Within r2SCAN+rVV10, O-deficient monoclinic Hf0.5Zr0.5O2 (P21/c) with 1.56% of O sites vacant and uncompensated (epitaxially strained to the (111) plane of the polar phase at 0% biaxial strain, in its own lowest-energy orientation, single Hf16Zr16O63 SQS) (remark: not checked against measurements; the monoclinic phase is strongly distorted) is found to have an energy relative to the polar Pca21 film of 52.0 meV per formula unit.
Within RPBE, diffusion of the interstitial B along the Σ5 (310)[001] symmetric tilt grain boundary in L12 Al3Sc (remark: not checked against measurements) is found to have a migration barrier (along [001]) of 0.82 eV, a migration barrier (along [1-30]) of 1.52 eV, a migration barrier in the easiest direction minus the bulk's of -0.75 eV and a migration barrier in the easiest direction minus the bulk's, plus the segregation energy of -1.67 eV.
Within hybrid DFT (HSE06), a nearest-neighbor Mg_Si–Ti_Si pair in 4H-silicon carbide (P63mc, hexagonal) (both defects at cubic (k) sites of the Si sublattice, net magnetic moment 1 μB when the charge is -1 and 0 μB when it is -2) is found to have a mass-weighted displacement ΔQ between the charge states (-1/-2) of 0.77 amu^½ Å and a largest displacement of an atom between the charge states (-1/-2) of 0.07 Å.
Within ωB97M-V/SMD//B3LYP-D4, the first transition state in the aqueous cleavage of the In-O bond of In(OH)2(H2O)-OZn(OH)(H2O)2 (a cluster model of an oxide of In, Ga, Zn or Sn, such as IGZO or ITO) by HF (3 further explicit waters, etchant at 1 mol/L, a path on which the metal first binds the new group; at this point: In-F forms) is found to have a In-F Wiberg bond order (forming bond) of 0.12.
The etch step (*N)GeF3 + HF(g) → *NH + GeF4(g) (HF breaking the last Ge-N back bond; once the site has reacted with 2 HF; Ge in place of the reacting Si atom; the site also has a dative bond to *NH; the site also has a dative bond to *NH2) on NH2/NH-terminated β-Si3N4(0001) (6.0 NH2/nm², 6.0 NH/nm²) (A_cell = 1.50 nm²) was studied in transition-state theory on rev-vdW-DF2//r2SCAN+rVV10 (remark: r2SCAN+rVV10 missed its lab check on barriers; a higher saddle may lie on the way; other bonds change too; the reference surface relaxed to a lower form), where its log10 of the rate of crossing the barrier in s⁻¹ (from the gas at 1 Torr, per free site, 250 °C) equals -5.0, its log10 of the rate of crossing the barrier in s⁻¹ (from the gas at 1 Torr, per free site, 600 °C) equals -1.4, its log10 of the rate constant of crossing the barrier in s⁻¹ (from the adsorbed state, 25 °C) equals -12.4, its log10 of the rate constant of crossing the barrier in s⁻¹ (from the adsorbed state, 250 °C) equals -1.1 and its log10 of the rate constant of crossing the barrier in s⁻¹ (from the adsorbed state, 600 °C) equals 5.0.
the reaction HF* → F* + H* on Si-terminated PtSi(011) (axes b < a < c) precovered with 5.7 F per nm² (1.58 nm² cell) was studied in harmonic transition-state theory on optB88-vdW//rev-vdW-DF2 (remark: the same calculation in rev-vdW-DF2 missed its lab check on clean surfaces' barriers; the surface itself rearranges; counts from the reactant's rearranged layer; the top may be too high, as its layer is in a higher form than the reactant's), where its log10 of the reaction probability per collision from the gas (300 °C, if the layer doesn't block it) equals -9.4.
Within DFT (r2SCAN), R3m InGaZnO4 with 11.1% of the Zn atoms replaced by Sc (1.4×10²¹ cm⁻³) (Ga and Zn on separate crystal planes, periodically arranged neutral dopants, cell fixed to the undoped r2SCAN one, spin-orbit interaction omitted) (remark: the same calculation in HSE06 missed its lab check) is found to have a rise of the absorption edge (undoped host with as many electrons in rigid bands) of 1.350 eV, an optical effective mass (undoped host with as many electrons in rigid bands) of 0.467 m_e and a unscreened plasma energy (undoped host with as many electrons in rigid bands) of 2.01 eV.
A Ni atom (in C5H5Ni; bonded to 5 C, and to N of the surface) of reacted NiCp2 (split into C5H5Ni (on N) and C5H5 (on Ti)) on clean TiN(100) (surface coverage 0.86 nm⁻²) was studied in RPBE ΔSCF on r2SCAN+rVV10 geometries (remark: its lab check passed, but had no case like this; its calibration, in a metal, may not carry over; other products may be lower; less sure for a transition metal in a compound), where its core-level Ni 2p3/2 binding energy (from the Fermi level, calibrated to one measured line) equals 852.71 eV.
Within DFT (r2SCAN), Fe on Os's site in OsAl (Pm-3m) (remark: not checked against measurements) is found to have a solution energy (against bulk Fe and bulk Os) of 0.34 eV.
Within DFT (r2SCAN), an O atom (bonded to 3 Zn; 3.89 Å from the defect) at interstitial H (charge -1; as H on metal; nearest metals Zn at 1.6 Å, Zn at 1.7 Å, Zn at 2.9 Å, Zn at 3.1 Å and Ga at 3.2 Å) in non-crystalline Ga-Zn oxide of metal composition Ga:Zn = 1:2 (remark: such values missed their lab check; a learned potential made the glass; usually not the lowest form at this charge) is found to have a quadrupole coupling C_Q of ¹⁷O of 4.80 MHz and a field-gradient asymmetry η of 0.76.
Within PBEsol on HSE06 geometries, Al_Si in zircon (ZrSiO4) (charge +1, spin 1, about C2 symmetry, nucleus: Si with 4 O at 1.62 to 1.63 Å, 3.28 Å from the atom with the most spin, mean of 2 alike) (remark: a lower, rearranged state exists; not a gapped ground state in this method; the isotropic part lacks core polarization) is found to have an isotropic ²⁹Si hyperfine coupling a of 2.24 MHz and an axial ²⁹Si hyperfine coupling b (A∥ = a + 2b) of -0.11 MHz.
Within DFT (r2SCAN), a Zn atom (bonded to 5 O; 3.85 Å from the defect) at an O vacancy holding one H (charge -1; as H on metal; the missing O was bonded to 2 Ga and 2 Zn; nearest metals Ga at 1.8 Å, Zn at 2.2 Å, Ga at 2.4 Å, Zn at 3.3 Å and Ga at 3.6 Å) in amorphous In-Ga-Zn-O (In:Ga:Zn = 1:3:2) (remark: such values missed their lab check; a learned potential made the glass; metals trap two of the electrons, and in HSE06 such forms are almost never as stable as charge +1) is found to have a quadrupole coupling C_Q of ⁶⁷Zn of -15.0 MHz and a field-gradient asymmetry η of 0.79.